{"compound": "Co₂AlRh₃S₈", "space_group": "R-3m", "method": "HSE06", "calculated bandgap energy [eV]": 1.59}
{"compound": "Fe₂TaO₅", "space_group": "P-1", "method": "HSE06, on the structure from r2SCAN+U", "high-frequency relative permittivity": 5.11}